{"compound": "La2Pd4Cu3", "space_group": "Cmce", "system": "(111) surface", "method": "r²SCAN", "surface energy [J m⁻²]": 1.30}
{"compound": "(010) orthorhombic NaCu3O2 surface", "space_group": "#72", "method": "r2SCAN+U", "surface energy [J m⁻²]": 0.40}
{"compound": "(001) orthorhombic RbLiO surface", "space_group": "#62", "method": "r2SCAN+rVV10", "surface energy [J m⁻²]": 0.38}
{"compound": "Co3Ga7", "space_group": "Im-3m", "system": "(100) surface", "method": "r²SCAN", "surface energy [J m⁻²]": 1.10}
{"compound": "SrPd2Sn4", "space_group": "Cmcm", "system": "(010) surface", "method": "r2SCAN+rVV10", "surface energy [J m⁻²]": 1.06}
{"compound": "(010) monoclinic NiTeO4 surface", "space_group": "#13", "method": "r²SCAN", "surface energy [J m⁻²]": 1.05}
{"compound": "(10-14) LN-type ZnSnO3 surface", "method": "PBEsol", "remark": "may be polar", "surface energy [J m⁻²]": 1.44}
{"compound": "(111) cubic PtSnS surface", "space_group": "#198", "method": "r²SCAN", "surface energy [J m⁻²]": 1.08}
{"compound": "(112) tetragonal Nb5Ge3 surface", "method": "r²SCAN", "surface energy [J m⁻²]": 2.05}
{"compound": "(130) orthorhombic CaSbO2Cl surface", "space_group": "#63", "method": "r2SCAN+rVV10", "surface energy [J m⁻²]": 0.57}
{"compound": "(123) tetragonal Cd2SiS4 surface", "space_group": "#82", "method": "r2SCAN+rVV10", "surface energy [J m⁻²]": 0.72}
{"compound": "(0001) rhombohedral VCo2Ni surface", "space_group": "#166", "method": "PBEsol", "surface energy [J m⁻²]": 2.72}
{"compound": "(11-1) monoclinic CsAsF4 surface", "space_group": "#4", "method": "r²SCAN", "surface energy [J m⁻²]": 0.11}
{"compound": "(111) orthorhombic MoBe surface", "space_group": "#63", "method": "r²SCAN", "surface energy [J m⁻²]": 3.30}
{"compound": "(001) orthorhombic BaZn2As2 surface", "method": "r²SCAN", "surface energy [J m⁻²]": 0.65}
{"compound": "triclinic Al2Sn4O10(O2)", "space_group": "#2", "system": "(010) slab", "method": "r2SCAN+rVV10", "surface energy [J m⁻²]": 0.83}
{"compound": "BaHgO2", "space_group": "R-3m", "system": "(11-20) surface", "method": "r2SCAN+rVV10", "surface energy [J m⁻²]": 0.53}
{"compound": "monoclinic Ba5Nb2O9(O2)", "space_group": "#15", "system": "(11-1) slab", "method": "r²SCAN", "surface energy [J m⁻²]": 0.84}
{"compound": "(12-32) rhombohedral In3AsSe3 surface", "space_group": "#160", "method": "r2SCAN+rVV10", "remark": "perhaps lowered by a distortion", "surface energy [J m⁻²]": 0.33}
{"compound": "KZn2(BO3)F2", "space_group": "R32", "system": "(0001) surface, another cut", "method": "r²SCAN", "remark": "may be polar", "surface energy [J m⁻²]": 1.07}
{"compound": "(110) tetragonal AgPd3S4 surface", "space_group": "#84", "method": "r2SCAN+rVV10", "surface energy [J m⁻²]": 0.94}
{"compound": "(111) monoclinic CdGa4O7 surface", "space_group": "#15", "method": "r²SCAN", "surface energy [J m⁻²]": 1.17}
{"compound": "(021) orthorhombic Ti2NbO surface", "space_group": "#65", "method": "r²SCAN", "surface energy [J m⁻²]": 2.19}
{"compound": "(11-20) hexagonal LaPd2In surface", "space_group": "#194", "method": "r²SCAN", "surface energy [J m⁻²]": 1.09}
{"compound": "(001) tetragonal Sc2CoAl8 surface", "space_group": "#123", "system": "ISPIN = 1", "method": "r²SCAN", "surface energy [J m⁻²]": 1.43}
{"compound": "(131) orthorhombic SrAg4Cd surface", "space_group": "#65", "method": "r²SCAN", "surface energy [J m⁻²]": 0.78}
{"compound": "BaLaCuSe3", "space_group": "Pnma", "system": "(100) surface", "method": "r2SCAN+rVV10", "remark": "perhaps lowered by a distortion", "surface energy [J m⁻²]": 0.73}
{"compound": "DySiO", "space_group": "R-3m", "system": "(01-12) surface", "method": "r2SCAN+rVV10", "surface energy [J m⁻²]": 1.34}
{"compound": "(10-11) hexagonal YMn6Sn6 surface", "space_group": "#191", "method": "r²SCAN", "surface energy [J m⁻²]": 0.90}
{"compound": "(01-18) paraelectric LiNbO3 surface", "method": "r²SCAN", "surface energy [J m⁻²]": 0.92}
{"compound": "(110) cubic Fe13Ge3 surface", "space_group": "#221", "method": "r²SCAN", "surface energy [J m⁻²]": 1.95}
{"compound": "SrMg2Ga2N4", "space_group": "Cm", "system": "(30-1) surface", "method": "r²SCAN", "remark": "may be polar", "surface energy [J m⁻²]": 1.30}